First-principles data

Within DFT (r2SCAN), scandium niobium carbide (ScNb2C3) (Pnma) is found to have an average volume per atom of 11.5 Å³ per atom.
La2IrPt3Sb4 (P-4m2) was studied in DFT (r2SCAN), where its average volume per atom equals 22.8 Å³ per atom.
Within r²SCAN+U, InNpBr4 (C2/c) is found to have an average volume per atom of 37.9 Å³ per atom.
Rb3As2Br6Cl3 (P-3m1) was studied in r²SCAN+rVV10, where its average volume per atom equals 30.5 Å³ per atom.
Within DFT (r2SCAN), LaMg2Al9 intermetallic (R-3m) is found to have an average volume per atom of 19.2 Å³ per atom.
Cu6AlSn intermetallic (Pmm2) was studied in DFT (r2SCAN), where its average volume per atom equals 13.1 Å³ per atom.
Rb4AgAuBi2 (C2/m) was studied in r²SCAN+rVV10, where its average volume per atom equals 38.1 Å³ per atom.
La3Pd6Ga2 intermetallic (Im-3m) was studied in DFT (r2SCAN), where its average volume per atom equals 20.3 Å³ per atom.
Within r²SCAN+rVV10, FrKTe4 (P4/mmm) is found to have an average volume per atom of 40.4 Å³ per atom.
Mg3Cu2Ga intermetallic (Fd-3m) was studied in DFT (r2SCAN), where its average volume per atom equals 16.4 Å³ per atom.
Within DFT (r2SCAN), barium zinc silicide (Ba4Zn3Si5) (P-6m2) is found to have an average volume per atom of 26.6 Å³ per atom.
magnesium mercury selenide (MgHgSe2) (Pmn2_1) was studied in r²SCAN+rVV10, where its average volume per atom equals 27.5 Å³ per atom.
Within DFT (r2SCAN), Sr6RhAg intermetallic (P-31c) is found to have an average volume per atom of 44.3 Å³ per atom.
Within DFT (r2SCAN), rubidium tin fluoride (Rb6SnF12) (R-3) is found to have an average volume per atom of 22.1 Å³ per atom.
Within DFT (r2SCAN), Ca2PdCuAl4 intermetallic (Amm2) is found to have an average volume per atom of 19.5 Å³ per atom.
Within DFT (r2SCAN), TaVAl (Amm2) is found to have an average volume per atom of 15.4 Å³ per atom.
rubidium strontium protactinium sulfide (Rb2SrPaS4) (P2/m) was studied in r²SCAN+rVV10, where its average volume per atom equals 29.5 Å³ per atom.
potassium radium americium oxide (K2RaAm2O7) (I4/mmm) was studied in DFT (r2SCAN), where its average volume per atom equals 17.2 Å³ per atom.
K2RuF8 (C2/m) was studied in DFT (r2SCAN), where its average volume per atom equals 17.8 Å³ per atom.
Within DFT (r2SCAN), sodium iridium oxide (Na3Ir2O6) (R-3) is found to have an average volume per atom of 13.1 Å³ per atom.
Within DFT (r2SCAN), La3RuZn (P-1) is found to have an average volume per atom of 28.4 Å³ per atom.
Sr2MgIn3 intermetallic (Cm) was studied in DFT (r2SCAN), where its average volume per atom equals 30.1 Å³ per atom.
CrNiIr2 (P4/mmm) was studied in DFT (r2SCAN), where its average volume per atom equals 12.9 Å³ per atom.
Within DFT (r2SCAN), Y3GeC (Cmcm) is found to have an average volume per atom of 22.2 Å³ per atom.